Simulation summary

Zr2InC MAX phase
functional: DFT-PBEsol
shear modulus: 89 GPa
Young's modulus: 217 GPa

ordered Mg0.25Cd0.25Zn0.5Se (I-42m)
functional: r2SCAN+rVV10
volume: 24.7 Å³ per atom

WSbOF9 (P4/n)
functional: hybrid DFT (HSE06)
computed least direct gap: 6.14 eV

FeMoO3 (R-3)
functional: r2SCANh
largest atomic moment: 3.83 μB
magnetisation: 0.00 T